Computed values

With rev-vdW-DF2, we obtain for the reaction Ir(C2H4)2(acac)* → Ir(C2H4)2* + acac* on Ir(111) precovered with 7.4 Si per nm² (1.61 nm² cell, acac: acetylacetonate) a length of the breaking Ir-O bond in the transition state of 2.40 Å, a TS imaginary mode frequency with a frozen slab (absolute value) of 83 cm⁻¹, a net charge on the adsorbate at the saddle point (Bader partitioning) of -2.35 e and a ZPE correction to the forward barrier of -0.01 eV.